First-principles data

- GeSe₂ (germanium diselenide) in #14: r²SCAN electronic contribution to the dielectric constant from r2SCAN 6.16
- Sr2NiNbO6 in I4/m: HSE06 calculated band gap 0.90 eV
- Ni₂NaSbAs₂ in #194: r²SCAN net magnetic moment μ 0.00 Bohr magnetons per atom
- Co2NbAl in I4/mmm: r²SCAN net magnetic moment μ 0.50 Bohr magnetons per atom; vs experiment: Co2NbAl (Fm-3m): saturation moment per atom = 0.338 μB (at 4.2 or 5 K)
- Ce3Si6N11 in P4bm: r²SCAN net magnetic moment μ 0.15 Bohr magnetons per atom
- CoBaGeO₄ in #173: r²SCAN+U volume 15.8 A^3/atom
- Cu₉Ni₂La₃ in #71: r²SCAN bulk modulus B 92 GPa
- Re₃HfN₆ in #193: r²SCAN volume 11.4 A^3/atom